Compound, System, Method, Remark, Activation barrier (from the adsorbed state) [eV]
hydroxylated monoclinic HfO2(-111) surface with 2.3 terminal and 2.3 bridging OH groups per nm², "reaction O-H* + MoF6 → O-MoF5* + HF (with that O pulled off the surface), 1.31 nm² supercell", rev-vdW-DF2//r2SCAN+rVV10, r2SCAN+rVV10 missed its lab check on barriers; a lower path may exist; includes a rearrangement of the surface; the adsorbed and transition states count from slightly different forms of the surface; the adsorbed molecule has a nearly broken bond, 0.65